Simulation summary

[r2SCAN meta-GGA] SrRhSi2 [P2_1/m, #11] (remark: metallic, and in good metals electrons carry most of the heat): B/G = 1.72, longitudinal acoustic velocity = 5.83 km s⁻¹, v_t = 3.33 km s⁻¹, average sound velocity = 3.71 km s⁻¹, Debye temperature T_D = 411 K, κ_L,min = 0.97 W/m·K
[r2SCAN meta-GGA] CuAgZnAl [P4mm, #99] (remark: metallic, and in good metals electrons carry most of the heat): B/G = 3.66, longitudinal acoustic velocity = 4.54 km s⁻¹, v_t = 2.03 km s⁻¹, average sound velocity = 2.29 km s⁻¹, Debye temperature T_D = 281 K, κ_L,min = 0.82 W/m·K
[r²SCAN+rVV10] CaLaSbTe [R3m, #160]: B/G = 1.64, longitudinal acoustic velocity = 3.98 km s⁻¹, v_t = 2.31 km s⁻¹, average sound velocity = 2.56 km s⁻¹, Debye temperature T_D = 236 K, κ_L,min = 0.46 W/m·K
[r2SCAN meta-GGA] MnPd4Al5 [P4/mmm] (remark: metallic, and in good metals electrons carry most of the heat): B/G = 2.70, longitudinal acoustic velocity = 5.54 km s⁻¹, v_t = 2.76 km s⁻¹, average sound velocity = 3.10 km s⁻¹, Debye temperature T_D = 381 K, κ_L,min = 1.0 W/m·K
[r2SCAN meta-GGA] UN2 [Fm-3m]: B/G = 2.64, longitudinal acoustic velocity = 5.79 km s⁻¹, v_t = 2.91 km s⁻¹, average sound velocity = 3.26 km s⁻¹, Debye temperature T_D = 422 K, κ_L,min = 1.2 W/m·K
[r2SCAN meta-GGA] LaMg6Ga2 [P4/mmm, #123] (remark: metallic, and in good metals electrons carry most of the heat): B/G = 1.42, longitudinal acoustic velocity = 5.26 km s⁻¹, v_t = 3.17 km s⁻¹, average sound velocity = 3.50 km s⁻¹, Debye temperature T_D = 368 K, κ_L,min = 0.80 W/m·K
[r²SCAN+rVV10] C4H8N4 [P21/c]: B/G = 1.93, longitudinal acoustic velocity = 3.93 km s⁻¹, v_t = 2.18 km s⁻¹, average sound velocity = 2.43 km s⁻¹, Debye temperature T_D = 357 K, κ_L,min = 1.1 W/m·K
[r2SCAN meta-GGA] Ti8TaNb6 [R-3, #148] (remark: metallic, and in good metals electrons carry most of the heat): B/G = 6.54, longitudinal acoustic velocity = 4.71 km s⁻¹, v_t = 1.68 km s⁻¹, average sound velocity = 1.90 km s⁻¹, Debye temperature T_D = 217 K, κ_L,min = 0.66 W/m·K
[r2SCAN meta-GGA] ZnGa7Al4 [P-1] (remark: metallic, and in good metals electrons carry most of the heat): B/G = 6.68, longitudinal acoustic velocity = 3.89 km s⁻¹, v_t = 1.37 km s⁻¹, average sound velocity = 1.56 km s⁻¹, Debye temperature T_D = 182 K, κ_L,min = 0.57 W/m·K
[r2SCAN meta-GGA] ZnAuO2 [R-3m, #166] (remark: metallic, and in good metals electrons carry most of the heat): B/G = 3.65, longitudinal acoustic velocity = 4.52 km s⁻¹, v_t = 2.03 km s⁻¹, average sound velocity = 2.29 km s⁻¹, Debye temperature T_D = 296 K, κ_L,min = 0.90 W/m·K
[r2SCAN meta-GGA] NaAgSe [P4/nmm, #129]: B/G = 2.13, longitudinal acoustic velocity = 3.50 km s⁻¹, v_t = 1.88 km s⁻¹, average sound velocity = 2.10 km s⁻¹, Debye temperature T_D = 224 K, κ_L,min = 0.52 W/m·K
[r2SCAN meta-GGA] Y5RuZn4 [P4/mmm, #123] (remark: metallic, and in good metals electrons carry most of the heat): B/G = 1.93, longitudinal acoustic velocity = 4.49 km s⁻¹, v_t = 2.49 km s⁻¹, average sound velocity = 2.77 km s⁻¹, Debye temperature T_D = 294 K, κ_L,min = 0.67 W/m·K